Computed values

Task: estimate the r2SCAN+rVV10 result for the band of the bend of OH bonded to Hf and Si (one mode per cell) at the reacting site after the step O-H* + HfCp(NMe2)3 → O-Hf(NMe2)3* + CpH on α-cristobalite SiO2(101) slab bearing 4.9 single silanols (≡Si-OH) per square nanometer of surface (1.6 nm² per periodic cell) (remark: such values missed their lab check in r2SCAN+rVV10; the product may have lower forms).
Answer: ν̃_harm 948 1/cm and harmonic frequency of the deuterated isotopologue (D replacing H) 763 1/cm

Task: estimate the HISS + one-dimensional multiphonon theory with HSE06 coupling result for Ba on Hf's site next to interstitial H in monoclinic HfO2 in P21/c (net spin 1 μB at charge 0 and 0 μB at charge -1, in a metastable form at charge -1) (remark: one charge is never the lowest (negative U); the host also self-traps holes; from an extrapolated curve; near or past the s-wave limit, so it only shows fast capture; such values missed their lab check badly, and real capture can be far faster).
Answer: hole capture cross section by direct multiphonon emission at 300 K for the defect in charge state -1 8.4e-15 cm²

Task: estimate the PBEsol result for the solute Mn on the (0001) surface of Ru in P63/mmc (unreconstructed, with the B step (close-packed, with a triangular microfacet), on the vicinal (01-19) surface with terraces 10.5 Å wide on average, between A and B steps in turn, one Mn per 8.1 Å of step) (remark: the same calculation in r2SCAN+rVV10 missed its lab check).
Answer: E_terrace − E_step (total energies at the most stable site of each kind, positive if the step is preferred) 0.15 eV, change in step energy per unit length on moving Mn from the terrace to the step -19 meV/Å, log10 enrichment factor of the preferred step site over the preferred terrace site from dilute-limit Boltzmann statistics at 25 °C 2.6, log10 enrichment factor of the preferred step site over the preferred terrace site from dilute-limit Boltzmann statistics at 200 °C 1.6 and log10 enrichment factor of the preferred step site over the preferred terrace site from dilute-limit Boltzmann statistics at 400 °C 1.1

Q: What does r2SCAN give for V on Si's site at the C core of the 30° Shockley partial in cubic carborundum in F-43m (Burgers vector 1/6⟨112⟩, line along ⟨110⟩, glide plane (111), core structure: glide set, with its core atoms paired along the line, one defect per 12.3 Å of line) (remark: this method missed its lab check in Si)?
A: The dislocation binding energy for a Fermi level 0.49 eV above the valence band maximum, positive if attractive is 0.43 eV and the dislocation binding energy for a Fermi level 1.72 eV above the valence band maximum, positive if attractive is 0.79 eV.

Task: estimate the r2SCAN on HSE06 geometries result for the Tc_Al defect in α-aluminium oxide (charge +3, spin 1/2, about C1 symmetry, nucleus: Tc with 6 O at 1.76 to 1.97 Å, part of the defect and with the most spin) (remark: not checked against measurements).
Answer: eQV_zz/h for the technetium-99 nucleus -34.1 MHz

Q: What does HISS give for C_Si near the SiO2/4H-SiC polar-face interfaces (model 3) (0.8 Å into the 4H-SiC from interface 1, the Si face, (0001), of 4H-SiC against SiO2, at a site bonded to 3 C + 1 O, Fermi level at the VBM of 4H-SiC, against graphite and Si) (remark: one site in one model; not checked against measurements)?
A: The formation energy for a defect charge of +1 is 5.39 eV, the formation energy for a defect charge of 0 is 5.69 eV, the formation energy for a defect charge of -1 is 8.54 eV and the formation energy for a defect charge of -2 is 12.08 eV.

Q: What does RPBE give for bulk diffusion of Ga in fcc Ir (remark: the same calculation in r2SCAN missed its lab check)?
A: The Ga–V pair migration energy (Ir sites) is 2.30 eV.

Task: estimate the optB88-vdW//rev-vdW-DF2 result for SiH3SiH2 adsorbed on the Ni/Si-terminated (111) surface of NiSi precovered with 0.6 iPr-dad per nm² (1.54 nm² cell, iPr-dad: 1,4-diisopropyl-1,4-diazabutadiene) (remark: the same calculation in rev-vdW-DF2 missed its lab check on clean surfaces; the clean surface's cell may differ in width).
Answer: weakening of adsorption relative to the clean surface (positive if weaker) -0.08 eV

Task: estimate the r2SCAN result for cubic aluminium nitride in F-43m (under (111)[-1-12] shear, all other stress components relaxed) (remark: on a k-mesh that may miss the band edges; past the first instability in r2SCAN).
Answer: theoretical bandgap under a shear strain of 21% 2.89 eV, theoretical bandgap under a shear strain of 24.5% 2.67 eV, theoretical bandgap under a shear strain of 28% 2.41 eV, theoretical bandgap under a shear strain of 31.5% 2.16 eV, theoretical bandgap under a shear strain of 35% 1.88 eV and theoretical bandgap under a shear strain of 38.5% 1.60 eV

Task: estimate the rev-vdW-DF2 result for an ordered monolayer of the phosphonic acid C11H23O3P (R-PO(OH)2 → RPO3H* + ½ H2, R = undec-10-enyl) on bare (111)-oriented platinum surface (3.75 molecules/nm², 1 per cell) (remark: this kind of calculation missed its lab check).
Answer: SAM thickness (uncoated surface's top atom to molecules' top atom, H atoms excluded) 12.2 angstrom

Q: What does rev-vdW-DF2 give for CH3OH* on CH2CHCHCH2-precovered Mo(110), 1.8 CH2CHCHCH2 nm⁻² (slab cell with a surface area of 1.12 nm²) (remark: the layer has a lower arrangement that the search missed)?
A: The total net Bader charge summed over the adsorbate atoms is -0.06 e, the change in work function due to adsorption is -0.44 eV and the largest harmonic frequency of the adsorbed species is 3319 1/cm.

Task: estimate the DD-r2SCAN result for the Si_Ge-H_i associate in α-germanium (total spin moment of 0 μB in the +1 charge state and 1 μB in the 0 charge state) (remark: one charge is never the lowest (negative U); such values missed their lab check).
Answer: lattice relaxation energy in charge state +1, starting from the relaxed structure of charge state 0 0.05 eV, Huang–Rhys factor S for relaxation in charge state +1 from the geometry of charge state 0 2.5, effective mode energy in charge state +1, one-dimensional +1/0 configuration coordinate 18 meV, effective mode energy in charge state 0, one-dimensional +1/0 configuration coordinate 16 meV and 0 K emission peak width (FWHM) for capture of a VBM hole by the 0 charge state 0.07 eV

Q: What does one-shot HSE06 on r2SCAN+rVV10 orbitals and geometries give for a free-standing (001) slab of polar orthorhombic (Pca21) ZrO2 with 6 cation layers (P along [001], 1×2 supercell, 2 each of OH⁻ on the (+) polar surface and H⁺ on the (−) polar surface, Zr-site doping with 2 Dy plus 1 O vacancy per 53 Å² supercell, Dy in cation layer 1 counted from the (−) surface) (remark: not checked against measurements)?
A: The doping energy per Dy atom, bixbyite Dy2O3 source and m-ZrO2 sink is -0.343 eV per Dy.

Q: What does BEEF-vdW on rev-vdW-DF2 geometries give for an ordered monolayer of the phosphonic acid C18H39O3P (R-PO(OH)2 → RPO3H* + H*, R = octadecyl, H* on a surface anion) on hexagonal La2O3, clean (0001) surface (4.99 molecules/nm², 2 per cell) (remark: not checked against measurements; protons moved, so the layer isn't quite the equation's product; includes a rearrangement of the surface)?
A: The grafting energy per molecule from the vapour onto the ungrafted surface (favourable when negative) is -2.03 eV.

Task: estimate the r2SCAN on r2SCAN+rVV10 geometries result for a free-standing (110) film of 6 cation layers cut from non-polar orthorhombic (Pbcn) ZrO2 (indexed on a 5.0 × 5.6 × 5.2 Å cell, bare, held to its symmetry) (remark: not checked against measurements; the Pbcn crystal isn't quite a minimum; keeps its phase only while its symmetry is held).
Answer: surface formation energy (mean of both faces) 1.52 J/m2, relative energy ΔE referenced to monoclinic P21/c bulk 434.0 meV per cation and absolute value of the vacuum-level discontinuity across the film 0.00 eV

Task: estimate the r2SCAN molecular dynamics result for the recoil ejection of Ga from the surface of clean amorphous InGaZnO4 surface (single trajectory, Ga bonded to 4 O atoms of the slab and 1.28 Å lower than the highest atom, given 14.85 eV of kinetic energy along the outward normal, 1.16 nm² supercell, T = 0 K) (remark: a learned potential made the glass).
Answer: ΔE_pot at 8.45 fs 1.38 eV, ΔE_pot at 17.68 fs 3.14 eV, ΔE_pot at 26.18 fs 5.02 eV, ΔE_pot at 37.6 fs 6.93 eV, ΔE_pot at 50.47 fs 8.00 eV and ΔE_pot at 62.11 fs 8.41 eV

Q: What does r2SCAN give for anatase TiO2 (I41/amd) with a 1.56% H fraction on the O sublattice (9.1×10²⁰ cm⁻³) (without spin-orbit coupling, periodic arrangement of neutral dopant atoms, undoped bulk r2SCAN cell dimensions) (remark: the same calculation in HSE06 missed its lab check)?
A: The theoretical host band gap change from the same number of free electrons alone (jellium countercharge, no dopant atoms) is 0.042 eV, the optical effective mass m*_opt of the dopant-free host with as many extra electrons and a uniform neutralizing background is 0.880 m_0 and the intraband plasma frequency of the pure host at equal electron doping with a homogeneous neutralizing background is 1.20 eV.

Task: estimate the r2SCAN+rVV10 on r2SCAN geometries result for an Ge atom dissolved interstitially in amorphous ZrO2 (charge state +2, EF at midgap, averaged over the lowest-energy site of each cell) (remark: not checked against measurements; a learned potential made the glass).
Answer: E_sol (ref. bulk Ge) -0.01 eV and E_sol (ref. free Ge atom) -4.06 eV

Task: estimate the r2SCAN result for Zr at the Mo(110)/TiN(111) coincidence interface with N-terminated TiN (substituting on the most open Mo site, one solute atom per 0.98 nm², matched at 14:13 surface cells, rotated by 0.8°, TiN strained by 0.2% and -2.7%) (remark: not checked against measurements; an idealized interface, with no sites tried inside the TiN).
Answer: ΔE_seg (bulk Mo substitutional reference, negative = exothermic segregation) -0.12 eV

Q: What does B3LYP-D4/C-PCM give for the aqueous cleavage of the Hf-N bond of HfF3-NHHf(OH)3 (a cluster model of the oxidised surface of a nitride of Hf) by HF with H3O⁺ (3 further explicit waters, etchant at 1 mol/L, its parts already together, a path on which the metal first binds the new group) (remark: this method missed its lab check; the metal has fewer neighbors than in many solids, so may react far more easily than its film; the metal may hold too few waters; ωB97M-V's barriers on metals are below measured ones; forms with a further bridge, which can be much lower, were left out)?
A: The Gibbs free energy increase at 25 °C between the two points that define the ωB97M-V barrier is 56.7 kJ mol⁻¹.

Q: What does r2SCAN+rVV10 give for the band of the rock of CH3 bonded to Si (mixed with the wag of SiH2 bonded to C and Ge; 2 modes per cell) at the reacting site after the step SiH3CH3(g) → SiH2CH3* + H* (at two bonded surface atoms (bare Ge and bare Ge)) on Si(110) slab with H atoms on the remaining surface sites (1.3 nm² per periodic cell) (remark: the product may have lower forms)?
A: The minimum harmonic wavenumber among the band's modes is 868 1/cm, the harmonic vibrational frequency of the band's highest mode is 890 1/cm, the harmonic vibrational frequency for an electric field normal to the surface is 868 1/cm and the band position (harmonic, electric vector parallel to the surface) is 876 1/cm.

Task: estimate the LAK on r2SCAN geometries result for an In atom (bonded to 5 O; 2.64 Å from the defect) at interstitial H (charge -1; as a hydroxyl; nearest metals In at 2.6 Å, In at 2.7 Å, In at 2.9 Å, In at 3.2 Å and In at 3.2 Å) in amorphous In2O3 (remark: such values missed their lab check, which had only other elements; a learned potential made the glass; metals trap two of the electrons, and in HSE06 such forms are almost never as stable as charge +1; includes a lasting rearrangement of the glass).
Answer: ¹¹⁵In quadrupole coupling C_Q (eQV_zz/h) 360 MHz

Q: What does BEEF-vdW on rev-vdW-DF2 geometries give for an ordered monolayer of the carboxylic acid C3H6O2 (R-COOH → RCOO* + ½ H2, R = ethyl) on bare (111)-oriented rhodium surface (4.02 molecules/nm², 1 per cell) (remark: not checked against measurements)?
A: The grafting energy per molecule from the vapour onto the ungrafted surface (favourable when negative) is -0.71 eV and the Φ_bare is 5.35 eV.

Q: What does r2SCAN+rVV10 give for the etch step CHF3(g) → CF2 (near the surface, with no covalent bond to it) + F (on 1 C) + H (on 1 C) (CHF3 breaking its C-F bond) on clean diamond(100)-(2×1) surface with symmetric dimers (A_cell = 1.01 nm²) (remark: not checked against measurements; r2SCAN+rVV10's magnetism here may be an artefact)?
A: The E_ads = E(surface + reactant) − E(surface) − E(reactant) is -0.28 eV and the reaction energy from separated reactants to product is -0.70 eV.

Task: estimate the binary-encounter-Bethe (BEB) theory on G0W0 levels//ωB97X-D3(BJ) result for gaseous Te(OH)(OEt) (name: ethoxo(hydroxo)tellurium) (remark: not checked against measurements).
Answer: electron-impact ionization rate constant (Maxwellian EEDF, Te = 2 eV) 6.5e-16 m³/s, electron-impact ionization rate constant (Maxwellian EEDF, Te = 3 eV) 4.1e-15 m³/s, electron-impact ionization rate constant (Maxwellian EEDF, Te = 5 eV) 2.3e-14 m³/s and electron-impact ionization rate constant (Maxwellian EEDF, Te = 10 eV) 1.1e-13 m³/s

Task: estimate the r2SCAN result for cubic boron monoarsenide in F-43m (under (001)[110] shear, all other stress components relaxed).
Answer: volume strain εV under 1.4% applied shear strain 0.0 %, volume strain εV under 3.5% applied shear strain 0.1 %, volume strain εV under 7% applied shear strain 0.3 %, volume strain εV under 10.5% applied shear strain 0.6 %, volume strain εV under 14% applied shear strain 1.2 % and volume strain εV under 17.5% applied shear strain 1.9 %

Q: What does r2SCAN give for an O atom (bonded to 2 In, 1 Ga and 1 Zn at 1.83 to 2.22 Å) in amorphous 2:3:1 indium-gallium-zinc oxide (quenched structure 8, no defects) (remark: such values missed their lab check; a learned potential made the glass; the sign means little, as η is near 1)?
A: The electric quadrupole coupling constant C_Q of the O-17 nucleus is 2.39 MHz and the EFG tensor asymmetry is 0.92.

Task: estimate the DD-r2SCAN result for the Sc_Ti defect in anatase (titania) (total spin moment of 0 μB in the +1 charge state and 1 μB in the 0 charge state) (remark: the same atoms are lower as another defect; the spin is unsure; may be a broken-symmetry spin state; the host also self-traps holes; such values missed their lab check).
Answer: vertical excitation energy from the VBM to the defect level, initial charge state +1 2.37 eV

Task: estimate the HSE06 on r2SCAN geometries result for an O atom (bonded to 2 In and 2 Zn; 3.34 Å from the defect) at an O vacancy holding one H (charge +1; as H on metal; the missing O was bonded to 1 In and 2 Zn; nearest metals Zn at 1.8 Å, In at 2.1 Å, Zn at 2.4 Å, Zn at 3.4 Å and Zn at 3.5 Å) in In-Zn-O in the amorphous phase (In:Zn at. ratio 1:1) (remark: such values missed their lab check; a learned potential made the glass; the structure isn't a minimum in HSE06).
Answer: electric quadrupole coupling constant C_Q of the O-17 nucleus 2.95 MHz

Task: estimate the RPBE//rev-vdW-DF2 result for the transfer of one Si atom from adsorbed SiC(CH3)(NCH3)2 to the Ni(111) surface to leave adsorbed Me-amd (Me-amd: N,N'-dimethylacetamidinate) (remark: the saddle has no imaginary mode on a rigid slab).
Answer: activation barrier relative to the adsorbed reactant 0.17 eV